1. Au(111) on ZnO(10−10) (wurtzite structure): r²SCAN+rVV10 interlayer distance at the interface 2.33 Å
2. monolayer antimonene on Ti3C2Cl2: r²SCAN+rVV10 work of adhesion W_adh for rigid separation 0.199 J m-2, equilibrium interlayer distance deq 3.652 Å, work function Φ of the contact 4.524 eV, E_vac(with sheet) − E_vac(without sheet) 0.080 eV
3. Cr2AlC(10-10) [P6_3/mmc] on a CuAl(11-2) [C2/m] substrate: r²SCAN+rVV10 work of separation 2.72 J m-2, minimum distance across the interface d_min 2.02 Å, junction contact potential 0.18 eV
4. SiGe(110) with an Ag3Sn overlayer: r²SCAN with HSE06 band edges (remark: this method failed its lab check) n-SBH 0.78 eV, p-SBH 0.25 eV